First-principles data

Q: What does r2SCAN meta-GGA give for Mg1 N2 Ta1 [P63/mmc]?
A: The shear modulus of elasticity is 168 GPa and the Young's modulus is 408 GPa.

Q: What does AMSET without the carriers' screening of phonons (r2SCAN's bands fitted to HSE06's, with spin-orbit coupling) give for AlTe [P63/mmc] (temperature: 600, bands: hse06, carriers: holes, doping: 19)?
A: The Fröhlich scattering fraction for holes in the impurity-free crystal at 600 K is 77 %, the Fröhlich scattering rate for holes in the pristine material at 600 K is 58.5 per ps and the AMSET-predicted Seebeck coefficient α at n_h = 10¹⁹ cm⁻³ and T = 600 K is 292 μV K⁻¹.

Q: What does r2SCAN with the gap of HSE06, with independent particles give for Cd2 I2 Mg2 Te3 [I-4m2] (gap: HSE06, wavelength: 193, period: 100, width: 30, height: 150)?
A: The 193 nm refractive index (RI) of the film is 2.16 and the imaginary refractive index k of the film at 193 nm is 1.72.

Task: estimate the Meep, on r2SCAN with the gap of HSE06 result for Ag4 Ca3 I10 [C2/m].
Answer: extinction ratio of the wire-grid polariser at a wavelength of 193 nm 51.3 dB and transmittance of the wire-grid polariser at a wavelength of 193 nm 28 %

Task: estimate the HSE06 hybrid DFT result for lead titanate [R3m].
Answer: total magnetic moment per atom 0.00 μB per atom

Q: What does Meep, on r2SCAN+U with the gap of HSE06 give for delafossite CuRhO2?
A: The extinction ratio of the wire-grid polariser at a wavelength of 365 nm is 9.9 dB and the transmittance of the wire-grid polariser at a wavelength of 365 nm is 81 %.

Q: What does r2SCAN+rVV10 give for SbSe2 [C2/m]?
A: The calculated bandgap energy is 0.89 eV.

Q: What does r2SCAN meta-GGA give for Bi2 Hf4 Ir5 Rh1 Sb4 Ti2 [P-4m2]?
A: The formation energy is -0.88 eV/atom.